Formula, Space group, Case, Theory, Remark, Surface energy [J/m^2]
Th2S3-type Ti2O3, Pnma, "(001) surface, 4.1 Å film", SevenNet-l3i5 (machine-learned potential), -, 1.38
FeB-type TiSi, -, "(100) surface plane, t_film = 16.1 Å", DFT-PBEsol, -, 2.62
strontium hafnium titanium oxide (Sr2HfTiO6), No. 87, "(100) surface plane, t_film = 8.5 Å", DFT-PBE, -, 1.04
cobalt nickel silicide (CoNiSi4), No. 12, "(110) surface plane, t_film = 10.8 Å", DFT-PBEsol, -, 2.07
vacancy-ordered double perovskite Cs2TeCl6, -, "(111) surface plane, t_film = 6.2 Å", DFT-PBEsol, doubtful: it includes the strain energy of another functional's geometry, 0.06
Sn3SeTe2, P-3m1, "(10-10) surface, 15.1 Å film", PW91, doubtful: it includes the strain energy of another functional's geometry, 0.26
Ru2PtNi, Pmmm, "(110) surface, 4.3 Å film", optB88-vdW, -, 2.18
MgZn2Se3, Imm2, "(010) surface, 12.2 Å film", DFT-r2SCAN, -, 0.42
AlSb, F-43m, "(110) surface, 10.8 Å film", DFT-r2SCAN, doubtful: it includes the strain energy of another functional's geometry, 0.66
hafnium zirconium nitride (HfZrN2), No. 187, "(11-20) surface plane, t_film = 7.8 Å", DFT-PBE, doubtful: it includes the strain energy of another functional's geometry, 2.73
Ru2Sb2TeS, No. 4, "(001) surface plane, t_film = 12.0 Å", LAK, doubtful: it includes the strain energy of another functional's geometry, 1.29
titanium molybdenum nitride (TiMoN2), No. 194, "(11-20) surface plane, t_film = 4.3 Å", DFT-PBE, -, 2.36